Calculated properties

Within r2SCAN on r2SCAN+rVV10 geometries, the reaction Si-O + H2 → Si-H + H-O of one molecule with one Si-O bond in a-HfSiO4 (at one 1.65 Å bond picked as typical, with the attacked Si bonded to 4 O, and the leaving O to 1 Si and 2 Hf at angles of 95° and 127° to the bond) (remark: not checked against measurements; a learned potential made the glass; the search is unsure in glasses with a metal) is found to have an energy of the pre-reaction complex relative to the gas-phase molecule and the bare glass of 0.03 eV. The reaction O-H* + HfCl4 → O-HfCl3* + HCl at a full inhibitor layer of acetic acid (bound by AcOH + OH* → C2H3O2* + H2O; 4.1 per nm²), less one molecule per cell, on a-TiO2 (4.1 OH/nm²) (1.46 nm² cell, gas at 10 Pa) was studied in transition-state theory on optB88-vdW//r2SCAN+rVV10 (remark: not checked against measurements; one patch of a glass that a learned potential made; with estimated vibrations), where its kB T² d ln k/dT for the reaction from the adsorbed state at 250 °C equals 0.48 eV, its log10[k(250 °C)/s⁻¹] for the adsorbed precursor state reacting equals 8.5, its log10 of the backward rate constant (s⁻¹) at 250 °C equals 11.7, its activation energy from the local Arrhenius slope for gaseous product desorption at 250 °C equals 0.32 eV, its log10 of the rate coefficient for desorption of the gaseous product in s⁻¹ at 250 °C equals 12.7 and its log10 of the reaction probability per surface collision at 250 °C equals 0.0. the gas-phase ligand exchange MoF6 + SiCl4 → MoClF5 + SiCl3F was studied in ωB97M-V//ωB97X-D3(BJ), where its Eckart tunnelling factor κ at 100 °C for the highest TS equals 1, its Eckart tunnelling factor κ at 200 °C for the highest TS equals 1, its Eckart tunnelling factor κ at 300 °C for the highest TS equals 1 and its Eckart tunnelling factor κ at 400 °C for the highest TS equals 1. Ge-site W in cristobalite-like GeSe2 (I-42d, #122) was studied in HSE06 hybrid DFT, where its zero-phonon line for electron capture in charge state +1 equals 1.43 eV, its E_rel (e⁻ capture at q = +1) equals 0.14 eV, its vertical emission energy for radiative electron capture by the +1 state equals 1.30 eV and its emission linewidth at 300 K for electron capture by the +1 charge state equals 0.20 eV. A Cl atom (in Cl3Hf; bonded to Hf; accepting an H bond from N; one of 3 alike) of the adsorbed product of the step N-H* + HfCl4 → N-HfCl3* + HCl on θ-TaN(0001), with a full layer of NH in the places of the next N (coverage 1.12 per nm²) was studied in r2SCAN+rVV10 (remark: an idealized termination; the product may have lower forms), where its Cl-Hf bond distance equals 2.41 angstrom, its accepted H-bond length (H···acceptor, N donor) equals 2.24 angstrom and its vertical distance above the highest heavy atom of the adsorbate-free surface equals 2.9 angstrom. Within r2SCAN meta-GGA, m-phase HfO2 (P21/c), uncompensated V_O site fraction 3.12% (stress-free, Hf32O62 cell) (remark: not checked against measurements) is found to have a calculated VBM–CBM gap (counting any defect levels) of 1.39 eV. Within a mean-field microkinetic model on RPBE//rev-vdW-DF2 (worse than guessing on published processes), thermal ALD of CuAl2 on Al-terminated θ-CuAl2(001) from Cu(P(CH3)3)Cp, then Al(CH3)2Cl, then H2 (doses: 10 Pa for 2 s then 100 Pa for 10 s then 100 Pa for 10 s, with 5 s purges) (remark: this model missed its lab check; the precursor already loosens a ligand as it lands; the model has no sink for the precursor's carbon, so any that stays limits growth; saturation is unsure, as dense layers rebuild the surface; the cycles deposit an excess of the co-reactant's metal, off the film's composition, with solid C favoured; the amount may depend on the film's assumed reach; the co-reactant alone keeps depositing its own metal) is found to have a net Al atom uptake per ALD cycle at 400 °C of 120 atoms/nm² and a net Cu atom uptake per ALD cycle at 400 °C of 6.2 atoms/nm². O2 adsorbed on Si-terminated Mo5Si3(110) was studied in RPBE//rev-vdW-DF2 (remark: the same calculation in rev-vdW-DF2 missed its lab check; some starts fell apart, so it may be short-lived), where its adsorbate binding energy (negative = attractive) equals -2.19 eV and its formation energy w.r.t. H2O(g) + H2(g) equals 2.53 eV. Within optB88-vdW//rev-vdW-DF2, CH3CHCHC on Co/Si-terminated CoSi(100) (remark: the same calculation in rev-vdW-DF2 missed its lab check) is found to have a formation energy w.r.t. CH4(g) + H2(g) of 3.70 eV. Within transition-state theory on r2SCAN+rVV10, the reaction O-H* + MoO2Cl2 → O-MoO2Cl* + HCl (first ligand exchange) on Si(100)-(2×1) with 0.5 ML OH and 0.5 ML H, one of each per dimer, every OH on the same side of the dimer row (1.18 nm² cell) (remark: this method missed its lab check on barriers) is found to have a log10(k/s⁻¹) from the adsorbed state at 300 °C of 7.8 and a log10(k/s⁻¹) from the adsorbed state at 400 °C of 8.5. the gas-phase reaction Zr(MeCp)(NMe2)3 → Zr(MeCp)H(NMe2)2 + MeN=CH2 was studied in ωB97M(2)//PBE0-D3(BJ) (remark: not checked against measurements), where its heat of reaction at 298 K (ΔH, negative if exothermic) equals 179.0 kJ mol⁻¹. An In atom (neighbours O at 2.06, 2.08, 2.10, 2.16 and 2.18 Å; nearest metal Zn at 2.90 Å; 2.93 Å from the defect) at an O vacancy (charge +2; the missing O was bonded to 3 In; nearest metals In at 2.1 Å, In at 2.3 Å, In at 2.9 Å, Zn at 2.9 Å and Zn at 3.1 Å) in amorphous In-Zn oxide (In:Zn = 1:5) was studied in LAK on r2SCAN geometries (remark: such values missed their lab check, which had only other elements; a learned potential made the glass; includes a lasting rearrangement of the glass), where its ¹¹⁵In C_Q equals 310 MHz and its ηQ equals 0.61. Within PBE0-D3(BJ), the gas-phase reaction Rh(Me-amd)3 → Rh(Me-amd)2 + Me-amd (Me-amd: N,N'-dimethylacetamidinato) is found to have a Rh-N bond distance to the departing ligand in the reactant complex of 2.051 angstrom, a summed Wiberg-Mayer bond order to the departing ligand of 0.88, a q_Bader(LG), reactant (LG = leaving group) of -0.41 e and an electronic dissociation energy with fragments kept at their geometries in the reactant of 434 kJ mol⁻¹. Within r2SCAN+rVV10//rev-vdW-DF2, the reaction TiCl4* + Si* → TiCl3* + SiCl* on Si-terminated TiSi(210) (axes b < c < a) (remark: this method puts whole depositions too far uphill) is found to have an energy of reaction with all species adsorbed separately of 0.18 eV. nitrogen substituting for oxygen in amorphous InGaZnO4 with a low density of 4.75 g/cm³ (at an O site originally bonded to Zn at 2.06 Å, In at 2.07 Å, In at 2.09 Å) was studied in HSE06 (relaxed in HSE06) (remark: a learned potential made the glass; not checked against measurements, and a related check on crystals missed; the RPA puts such levels lower in energy; one site in one model), where its (1+/1-) transition level below the conduction band equals 0.89 eV. An ordered monolayer of the carboxylic acid C12H24O3 (R-COOH → RCOO* + ½ H2, R = 11-hydroxyundecyl) on bare Mo(110) (3.58 molecules per nm², 1 per cell) was studied in optB88-vdW on rev-vdW-DF2 geometries (remark: not checked against measurements; noisy by about 0.05 eV), where its work function of the surface without the monolayer equals 4.85 eV.